| Compound | Space group | Case | Functional | Energy relative to the unstrained cell [meV/atom] | Shear stress [GPa] |
|---|---|---|---|---|---|
| WMoCo6 | P-6m2 | +1.8% shear strain between [1-100] and [0001] | PET-OMat-S (machine-learned potential) | 1.348 | 2.092 |